Computed values

| compound | system | functional | remark | result |
|---|---|---|---|---|
| bare TiN(100) | reaction [C3H7O]* + MoO2Cl2 → Cl* + [C3H7O]MoO2Cl at a full inhibitor layer of isopropanol (bound by iPrOH → C3H7O* + ½ H2; 5.0 per nm²), less one molecule per cell,, 1.78 nm² cell, gas at 10 Pa | transition-state theory on rev-vdW-DF2//r2SCAN+rVV10 | not checked against measurements; in the adsorbed product the ligand only bridges to the surface; with estimated vibrations | log10 of the net rate per site in s⁻¹ at 250 °C, ignoring competing reactions 4.0; log10 of the net rate per site in s⁻¹ at 400 °C, ignoring competing reactions 2.9; log10 of the net rate per site in s⁻¹ at 550 °C, ignoring competing reactions 2.0 |
| clean tungsten (110) surface | reaction Hf(OiPr)4 → Hf(OiPr)3* + OiPr* (Hf(OiPr)4 = tetraisopropoxohafnium) at a full inhibitor layer of butanethiol (bound by BuSH → C4H9S* + ½ H2; 6.1 per nm²), less one molecule per cell,, A = 1.48 nm², P = 10 Pa | transition-state theory on optB88-vdW//r2SCAN+rVV10 | not checked against measurements; from a constrained structure, not a true saddle; the final products' energy is unknown; the reference layer relaxed to a lower form; with estimated vibrations | log10 of the net rate per site in s⁻¹ at 150 °C, ignoring competing reactions -60.4; log10 of the net rate per site in s⁻¹ at 250 °C, ignoring competing reactions -49.9; log10 of the net rate per site in s⁻¹ at 350 °C, ignoring competing reactions -42.8 |
| clean copper (111) surface | reaction Ru(acac)3 → Ru(acac)2* + acac* (Ru(acac)3 = tris(acetylacetonato)ruthenium), A = 1.48 nm², P = 10 Pa | transition-state theory on rev-vdW-DF2//r2SCAN+rVV10 | this method missed its lab check on sticking probabilities; a lower, reacted state exists; the product can fall back, so it assumes a further step that takes 1 s; the saddle may be that of another motion | log10 of the net rate per site in s⁻¹ at 150 °C, ignoring competing reactions -5.7; log10 of the net rate per site in s⁻¹ at 250 °C, ignoring competing reactions -7.5; log10 of the net rate per site in s⁻¹ at 350 °C, ignoring competing reactions -8.6; log10 of the net rate per site in s⁻¹ at 450 °C, ignoring competing reactions -9.5 |
| clean ruthenium (0001) surface | reaction Ru(tmm)(CO)3 → Ru(tmm)(CO)3* (between the inhibitors; Ru(tmm)(CO)3 = tricarbonyl(trimethylenemethane)ruthenium) at a full inhibitor layer of FC6H4NH2 (bound by FC6H4NH2 → C6H5NF* + ½ H2; 2.5 per nm²), less one molecule per cell,, A = 1.57 nm², P = 10 Pa | transition-state theory on optB88-vdW//r2SCAN+rVV10 | not checked against measurements; from a constrained structure, not a true saddle; the top may be a constrained point on the way into the layer; with estimated vibrations | log10 of the net rate per site in s⁻¹ at 150 °C, ignoring competing reactions -2.0; log10 of the net rate per site in s⁻¹ at 250 °C, ignoring competing reactions -2.0; log10 of the net rate per site in s⁻¹ at 350 °C, ignoring competing reactions -2.1 |
| amorphous HfO₂ with 6.7 OH per 100 Å² of surface | reaction O-H* + HfCp(OMe)3 → O-Hf(OMe)3* + CpH (HfCp(OMe)3 = (cyclopentadienyl)trimethoxohafnium) at a full inhibitor layer of butanethiol (bound by BuSH + OH* → C4H9S* + H2O; 3.3 per nm²), A = 1.19 nm², P = 10 Pa | transition-state theory on rev-vdW-DF2//r2SCAN+rVV10 | not checked against measurements; one patch of a glass that a learned potential made; with estimated vibrations | log10 of the net rate per site in s⁻¹ at 150 °C, ignoring competing reactions -16.9; log10 of the net rate per site in s⁻¹ at 250 °C, ignoring competing reactions -15.1; log10 of the net rate per site in s⁻¹ at 350 °C, ignoring competing reactions -13.8 |
| amorphous SiO₂ with 4.1 OH per 100 Å² of surface | reaction [C4H10O2Si]H* + Ru(EtCp)2 → [C4H10O2Si]Ru(EtCp)* + EtCpH (Ru(EtCp)2 = bis(ethylcyclopentadienyl)ruthenium) at a full inhibitor layer of butyltrihydroxysilane (bound by Si(nBu)(OH)3 + H* → SiC4H11O2* + H2O; 2.8 per nm²), less one molecule per cell,, A = 1.45 nm², P = 10 Pa | transition-state theory on optB88-vdW//r2SCAN+rVV10 | not checked against measurements; an unconfirmed saddle; one patch of a glass that a learned potential made; the separated products may be too high; the slab has a lower form; with estimated vibrations | log10 of the net rate per site in s⁻¹ at 150 °C, ignoring competing reactions -14.1; log10 of the net rate per site in s⁻¹ at 250 °C, ignoring competing reactions -10.3; log10 of the net rate per site in s⁻¹ at 350 °C, ignoring competing reactions -9.0 |
| Mo native oxide, modeled as a-MoO₃ with 4.1 OH/nm² | reaction O-H* + MoCl5 → O-MoCl4* + HCl at a full inhibitor layer of bis(dimethylamino)dimethylsilane (bound by SiMe2(NMe2)2 + H* → SiC4H12N* + C2H7N; 2.0 per nm²), less one molecule per cell,, A = 1.46 nm², P = 10 Pa | transition-state theory on optB88-vdW//r2SCAN+rVV10 | not checked against measurements; from a constrained structure, not a true saddle; one patch of a glass that a learned potential made; the reference layer relaxed to a lower form; the top may be a constrained point on the way into the layer; with estimated vibrations | log10 of the net rate per site in s⁻¹ at 250 °C, ignoring competing reactions 4.1; log10 of the net rate per site in s⁻¹ at 400 °C, ignoring competing reactions 4.1; log10 of the net rate per site in s⁻¹ at 550 °C, ignoring competing reactions 4.0 |